DFT results

compound  space group  system  functional  remark  result
Ga3AlNAs3  No. 25  -  HSE06 hybrid DFT  -  computed widest band gap in the vicinity of the Fermi level 0.633 eV; computed HOMO-LUMO gap 0.633 eV
AlBN2  R3m  -  r2SCAN meta-GGA  -  lattice parameter a 2.853 angstrom; unit-cell edge length c 13.97 angstrom
Sr4Ca6Pd3Ir  No. 1  -  DFT-LDA  -  computed band gap E_g 0.00 eV
Sr2Zn2BiAsF2  No. 74  -  SevenNet-0 (machine-learned potential)  doubtful: the cell is unstable against strain in DFT  VRH shear modulus G 12.30 GPa; Young's modulus E in the Hill approximation 33.97 GPa; polycrystalline Poisson's ratio ν (Hill average) 0.380; isotropic aggregate V_P 3.282 km/s; transverse elastic wave velocity in the polycrystal 1.442 km/s; θ_D^el 172.9 K
HfPdZn4  No. 123  (110) facet, film thickness 10.6 Å  r2SCAN+SOC  doubtful: it includes the strain energy of another functional's geometry  surface energy 1.36 J/m²
TiBr2I  Ama2  -  HSE06+D3(BJ)  -  max. atomic spin moment m_s 0.215 Bohr magnetons
Ca8Pd5AuZn2  No. 42  -  MACE-MPA-0 (machine-learned potential)  -  transverse elastic wave velocity in the polycrystal 2.039 km/s; θ_D^el 232.0 K
SrCaW2O8  P2  -  HSE06 hybrid DFT  doubtful: it includes the strain energy of another functional's geometry  mixing enthalpy with respect to P2/c SrWO4 and P2/c CaWO4 8.833 meV/atom
Ir3Sn4  -  (10-11) thin film, roughly 7 Å in thickness, outermost Sn sites occupied by Pb  DFT (PBEsol)  -  avg. NN distance r_NN 2.664 angstrom; thickness d from the bottommost to the topmost atom 5.746 angstrom; d_NN between a substituted site and the rest of the film 2.715 angstrom
CsKNiCl5  No. 44  -  optPBE-vdW  -  volume per atom 30.4 Å³ per atom
W6Ni7  No. 166  (10-11) facet, film thickness 12.1 Å  vdW-DF3-opt1  -  work function 4.79 eV
SnPb3O8  Pm  -  MACE-MPA-0 (machine-learned potential)  -  compression modulus 102 GPa
NiSeO3  Pnma  (100) surface, 11.7 Å film  r2SCAN+rVV10  not the ground state  max. atomic spin moment m_s 1.713 Bohr magnetons
Mo2PtPd6  No. 12  -  r2SCAN-L  doubtful: it includes the strain energy of another functional's geometry  ΔH_f -0.08 eV atom⁻¹
Np4SO3  No. 221  substitutional Ta on the Np site (Ta_Np) (next to 4 O and 2 S), 25% Ta substitution  r2SCAN meta-GGA  doubtful  density of states N(E) averaged over approximately E_F ± 0.4 eV 0.674 states/eV per atom; spin polarisation near the Fermi level 44.12 %
SbH4I  No. 129  -  rev-vdW-DF2  -  stiffness matrix element C33 25.64 GPa; stiffness matrix element C44 13.19 GPa; maximum zone-centre phonon frequency ω_max of the modelled cell 1885 cm^-1; polycrystalline Poisson's ratio ν (Hill average) 0.281
LaY3HfZr3O14  No. 166  -  r2SCAN meta-GGA  -  volume per atom 13.4 Å³ per atom
Li3BaNb4O12  No. 204  substitutional Ga on the Li site (Ga_Li), 1 in every 6 substituted  r2SCAN+rVV10+SOC  -  density of states N(E) averaged over approximately E_F ± 0.4 eV 0.143 states/eV per atom
low-temperature triclinic IrTe2  -  -  r2SCAN meta-GGA  -  density of states N(E) averaged over approximately E_F ± 0.4 eV 0.390 states/eV per atom
IrBiO4  No. 14  (001) facet, film thickness 7.3 Å  r2SCAN meta-GGA  -  surface energy 0.85 J/m²
Pd5InGe  No. 123  substitutional Zn on the Pd site (Zn_Pd) (12-fold site), 1 in every 20 substituted  r2SCAN+D3(BJ)-ATM+SOC  -  density of states N(E) averaged over approximately E_F ± 0.4 eV 0.226 states/eV per atom
Ba3HfFe2O9  No. 164  neutral Ba vacancy (V_Ba) (site 1 of 2), 30 atoms per supercell  r2SCAN meta-GGA  -  net spin magnetisation per cell 16.08 Bohr magnetons; max. atomic spin moment m_s 3.321 Bohr magnetons
InGaAlSb3  No. 6  neutral In-on-Ga antisite (In_Ga) (site 1 of 2), 48 atoms per supercell  r2SCAN meta-GGA  -  mean outward relaxation of the nearest neighbours around the defect 0.132 angstrom; maximum host-atom displacement Δr_max 0.142 angstrom
Sr2Cu4Ga3Sn  No. 115  substitutional Pd on the Cu site (Pd_Cu) (site 3 of 3), 6.25% Pd substitution  DFT (PBEsol)  -  density of states N(E) averaged over approximately E_F ± 0.4 eV 0.459 states/eV per atom
MgLa3Al  No. 63  (001) facet, film thickness 8.2 Å  r2SCAN meta-GGA  -  surface energy 0.78 J/m²
Sc2InSe  No. 166  (11-20) facet, film thickness 3.6 Å  HISS  -  computed band gap E_g 0.00 eV
SrRuCoAs2  No. 119  substitutional K on the Sr site (K_Sr), 1 in every 5 substituted  PBEsol+DMFT  -  largest long-lived d-shell local moment in the paramagnetic state 0.084 Bohr magnetons; largest unscreened (instantaneous) d-shell local moment 1.469 Bohr magnetons
Re8CrFeSi6  No. 121  -  revTPSS  -  net magnetic moment μ 0.16 μB per atom
InAlO3  No. 62  (100) facet, film thickness 10.5 Å  DFT (PBEsol)  -  CBM depth below vacuum 4.99 eV
Hf2PdCu  No. 123  (110) facet, film thickness 9.2 Å  r2SCAN meta-GGA  -  surface energy 1.79 J/m²
NbPt2Se3Te3  No. 8  -  r2SCAN+rVV10  -  Se–neighbour distance averaged over the 3 closest atoms 2.566 angstrom
ordered Mg2PtIn0.5Al0.5  No. 187  (11-20) facet, film thickness 4.5 Å  SevenNet-0 (machine-learned potential)  -  surface energy 0.80 J/m²